{"formula": "tetragonal P42/nmc phase of Hf₀.₅Zr₀.₅O₂ with Al on 6.25% of the cation sublattice, 1.56% of O sites vacant for charge compensation and a further 3.12% vacant without compensation", "case": "cell and ions relaxed to zero stress, single Hf₁₅Zr₁₅Al₂O₆₁ SQS cell", "xc": "DFT-r2SCAN", "remark": "the same calculation in r2SCAN+rVV10 missed its lab check; the tetragonal cell is distorted, and is tetragonal only on average; the cell is held, and may deform if free; functionals disagree widely; the atoms moved further after the cell was relaxed, which leaves some stress", "one third of the trace of the static dielectric tensor at fixed strain": 53.1, "smallest eigenvalue of the static εr tensor at zero strain change": 19.1, "middle principal static relative permittivity at fixed strain": 62.8, "largest principal static relative permittivity ε^S": 77.3}
{"formula": "polar o-HfO₂ with 6.25% of the cations replaced by Er and 1.56% of the O sites left vacant as compensation", "case": "(001) growth plane, +2% biaxial strain, disorder represented by a single quasi-random Hf₃₀Er₂O₆₃ supercell", "xc": "DFT-r2SCAN", "remark": "not checked against measurements", "one third of the trace of the static dielectric tensor at fixed strain": 24.4, "low-frequency dielectric constant along the growth direction at constant strain": 25.3, "mean optical dielectric constant": 4.63, "static dielectric constant along the long a axis at fixed strain": 20.3, "ε22^S (static)": 27.5, "static dielectric constant along the polar c axis at fixed strain": 25.3}
{"formula": "rutile TiO₂ codoped with 1 Sc_Ti and 1 Ta_Ti per 8 f.u.", "case": "stress-free monoclinic cell (Cm), most stable ordering examined, axes of the rutile prototype with a ≤ b, constant-strain values for one domain at 0 K", "xc": "DFT (LDA)", "remark": "the same calculation in r2SCAN+rVV10 missed its lab check; functionals give different space groups; the cell is polar, so this may be a frozen ferroelectric's response; undoped rutile TiO2 comes out much too soft", "average total (electronic + ionic) dielectric constant": 180, "static εr (E ∥ a)": 212, "static relative permittivity along the b axis": 212, "static permittivity εc": 118}
{"formula": "perovskite modification of SrZrO₃", "case": "(001) film coherently strained by -1% in plane, P21/m, pseudocubic frame with a ≤ b, monodomain at 0 K and fixed strain", "xc": "DFT-PBEsol", "remark": "not checked against measurements", "average total (electronic + ionic) dielectric constant": 35.5, "static dielectric constant perpendicular to the film": 40.0, "static εr (E ∥ a)": 30.7, "static relative permittivity along the b axis": 35.7, "static permittivity εc": 40.0}
{"formula": "anatase TiO2 with 2 Sc for Ti and 1 Mo for Ti in 16 formula units", "case": "lowest arrangement found, stress-free, space group P-4m2, the ideal anatase cell's axes a ≤ b, single domain at 0 K and fixed strain", "xc": "r²SCAN+rVV10 with PBEsol's Born charges and ε∞", "remark": "this method missed its lab check; functionals disagree over twofold along one direction; the soft mode is very sensitive to the pseudopotentials", "average total (electronic + ionic) dielectric constant": 76.8, "static εr (E ∥ a)": 103, "static relative permittivity along the b axis": 103, "static permittivity εc": 24.3}
{"formula": "monoclinic (P21/c) HfO2 with N on 3.12% of the anion sites and compensating vacancies on 1.56% of the O sites", "case": "clamped to the polar phase's (111) plane at -2% biaxial strain, in its own lowest orientation, Hf32O61N2 cell", "xc": "r²SCAN+rVV10", "remark": "not checked against measurements; the monoclinic phase is strongly distorted", "one third of the trace of the static dielectric tensor at fixed strain": 20.1, "εzz(0) at fixed strain, z along the film normal, long axis ≈55° and twofold axis ≈55° from z, z within its acute angle": 20.5, "mean optical dielectric constant": 4.65, "smallest eigenvalue of the static εr tensor at zero strain change": 14.9, "middle principal static relative permittivity at fixed strain": 20.1, "largest principal static relative permittivity ε^S": 25.3}
{"formula": "monoclinic (P21/c) ZrO2 with Gd on 12.5% of the cation sites and compensating vacancies on 3.12% of the O sites", "case": "clamped to the polar phase's (001) plane at 0% biaxial strain, in its own lowest orientation, one quasi-random Zr28Gd4O62 cell", "xc": "r²SCAN+rVV10", "remark": "not checked against measurements", "one third of the trace of the static dielectric tensor at fixed strain": 19.5, "out-of-plane static dielectric constant (constant strain, long axis parallel to the film normal, twofold axis perpendicular to it)": 16.8, "mean optical dielectric constant": 4.76, "smallest eigenvalue of the static εr tensor at zero strain change": 16.6, "middle principal static relative permittivity at fixed strain": 20.6, "largest principal static relative permittivity ε^S": 21.3}
{"formula": "tetragonal (P42/nmc) HfO2 with Sc on 6.25% of the cation sites, compensating vacancies on 1.56% of the O sites and uncompensated vacancies on 3.12% of the O sites", "case": "stress-free, one quasi-random Hf30Sc2O61 cell", "xc": "r²SCAN+rVV10", "remark": "this method missed its lab check; the tetragonal cell is distorted, and is tetragonal only on average", "one third of the trace of the static dielectric tensor at fixed strain": 26.7, "smallest eigenvalue of the static εr tensor at zero strain change": 20.0, "middle principal static relative permittivity at fixed strain": 27.3, "largest principal static relative permittivity ε^S": 32.9}